transition-state theory on rev-vdW-DF2//r2SCAN+rVV10 gives the reaction Hf(NMe2)4 → C8H23HfN4* + H* (by C-H scission; Hf(NMe2)4 = tetrakis(dimethylamido)hafnium) at a full inhibitor layer of butanethiol (bound by BuSH → C4H9S* + ½ H2; 5.9 per nm²), less one molecule per cell, on clean copper (100) surface (1.01 nm² supercell, gas pressure 10 Pa) (remark: not checked against measurements; a higher saddle may lie on the way; a product has no bond to the surface, and might desorb; the reference layer relaxed to a lower form; with estimated vibrations) a log10 of the reverse rate constant in s⁻¹ at 250 °C of -4.6.
transition-state theory on optB88-vdW//r2SCAN+rVV10 gives the reaction ZnEt2 → ZnEt* + Et* (ZnEt2 = diethylzinc) at a full inhibitor layer of aniline (bound by aniline → C6H6N* + ½ H2; 4.5 per nm²), less one molecule per cell, on pristine TiN(100) (1.78 nm² supercell, gas pressure 10 Pa) (remark: not checked against measurements; with estimated vibrations) a log10 of the reverse rate constant in s⁻¹ at 250 °C of 9.2.
transition-state theory on r2SCAN+rVV10 gives the reaction Al(iBu)3 → Al(iBu)2* + iBu* (Al(iBu)3 = triisobutylaluminium) at a full inhibitor layer of (dimethylamino)trimethylsilane (bound by SiMe3(NMe2) → SiC5H14N* + ½ H2; 1.9 per nm²), less one molecule per cell, on bare Ru(0001) (1.57 nm² cell, gas at 10 Pa) (remark: not checked against measurements; from a constrained structure, not a true saddle; with estimated vibrations) a log10 of the reverse rate constant in s⁻¹ at 250 °C of 8.1 and a log10 of the reactive sticking coefficient at 250 °C of 0.0.
transition-state theory on rev-vdW-DF2//r2SCAN+rVV10 predicts that the reaction Ru(EtCp)* + H2 → RuH(EtCp)* + H* (with that H on an atom that held the fragment) on hydroxylated monoclinic ZrO2(-111), with 4.5 bridging OH per nm², carrying the product of O-H* + Ru(EtCp)(dmpd) → O-Ru(EtCp)* + Hdmpd (1.33 nm² supercell, gas pressure 10 Pa) (remark: not checked against measurements; a barrierless path may exist; the reference surface relaxed to a lower form; the surface rearranged as it relaxed; with estimated vibrations) has a log10 of the reverse rate constant in s⁻¹ at 250 °C of 5.1.
transition-state theory on rev-vdW-DF2//r2SCAN+rVV10 predicts that the reaction [C4H9S]* + MoO2Cl2 → Cl* + [C4H9S]MoO2Cl at a full inhibitor layer of butanethiol (bound by BuSH + F* → C4H9S* + HF; 4.2 per nm²), less one molecule per cell, on amorphous HfO2 slab terminated by 6.7 F per nm² (1.19 nm² supercell, gas pressure 10 Pa) (remark: not checked against measurements; from a constrained structure, not a true saddle; one patch of a glass that a learned potential made; other bonds change too; the slab has a lower form; the true top may be higher; with estimated vibrations) has a log10 of the reverse rate constant in s⁻¹ at 400 °C of 9.6.
transition-state theory on rev-vdW-DF2//r2SCAN+rVV10 gives the reaction C8H20NSi* → CH2* + C7H18NSi* at a full inhibitor layer of (tert-butyl)(dimethylamino)dimethylsilane (bound by SiMe2(tBu)(NMe2) → SiC8H20N* + ½ H2; 2.0 per nm²) on clean tungsten (110) surface (A = 1.48 nm² per cell) (remark: r2SCAN+rVV10 missed its lab check on layers' densities and losses; the products may lie far above their lowest places; with estimated vibrations) a log10 of the reverse rate constant in s⁻¹ at 250 °C of 8.2.
transition-state theory on r2SCAN+rVV10 gives the reaction C3H10NSi* → CH3* + C2H7NSi* at a full inhibitor layer of hexamethyldisilazane (bound by SiMe3(NHSiMe3) → SiC3H10N* + SiC3H9*; 1.3 per nm²) on clean molybdenum (110) surface (A = 1.54 nm² per cell) (remark: this method missed its lab check on layers' densities and losses; the products may lie far above their lowest places; with estimated vibrations) a log10 of the reverse rate constant in s⁻¹ at 250 °C of -0.7.
transition-state theory on HSE06-D3(BJ)//r2SCAN+rVV10 predicts that the reaction O-H* + Ru(EtCp)2 → O-Ru(EtCp)* + EtCpH (Ru(EtCp)2 = bis(ethylcyclopentadienyl)ruthenium) at a full inhibitor layer of butanethiol (bound by BuSH + OH* → C4H9S* + H2O; 4.1 per nm²), less one molecule per cell, on amorphous MoO3 with 4.1 OH/nm² (model of the native oxide on Mo) (1.46 nm² supercell, gas pressure 10 Pa) (remark: not checked against measurements; a spectator ligand has slipped on or left its metal; from a constrained structure, not a true saddle; its electronic state is in doubt; one patch of a glass that a learned potential made; other bonds change too; with estimated vibrations) has a log10 of the reverse rate constant in s⁻¹ at 250 °C of 10.6.
transition-state theory on optB88-vdW//r2SCAN+rVV10 predicts that the reaction O-H* + MoO2Cl2 → O-MoO2Cl* + HCl at a full inhibitor layer of 3-hexyne (bound by hexyne + H* → C6H11*; 2.8 per nm²), less one molecule per cell, on native oxide of Co metal (wurtzite CoO(0001) model, 5.7 bridging OH groups per nm²) (1.40 nm² supercell, gas pressure 10 Pa) (remark: not checked against measurements; other bonds change too; this method nearly closes the oxide's gap; with estimated vibrations) has a log10 of the reverse rate constant in s⁻¹ at 400 °C of 10.0.
transition-state theory on r2SCAN+rVV10 gives the reaction MoCl5 → MoCl4* + Cl* at a full inhibitor layer of (dimethylamino)trimethylsilane (bound by SiMe3(NMe2) → SiC5H14N* + H*; 2.7 per nm²) on pristine Si–Co–Si trilayer-terminated CoSi2(111) (1.10 nm² supercell, gas pressure 10 Pa) (remark: not checked against measurements; from a constrained structure, not a true saddle; includes a rearrangement of the surface; other bonds change too; the inhibitors move aside, over an unknown barrier; the top may be a constrained point on the way into the layer; with estimated vibrations) a log10 of the reverse rate constant in s⁻¹ at 400 °C of 3.6.
transition-state theory on ωB97M-V//r2SCAN+rVV10 gives the reaction O-H* + AsH3 → O-AsH2* + H2 (with that O pulled off the surface in the product's settled form, so that the unit has no bond to the surface) on non-crystalline Al2O3 with 7.2 surface OH groups per square nanometer (1.11 nm² supercell, gas pressure 10 Pa) (remark: r2SCAN+rVV10 missed its lab check on sticking probabilities; a lower path may exist; a product has no bond to the surface, and might desorb; includes a surface proton's move; one patch of a glass that a learned potential made; the slab has a lower form) a log10 of the reverse rate constant in s⁻¹ at 250 °C of -3.0.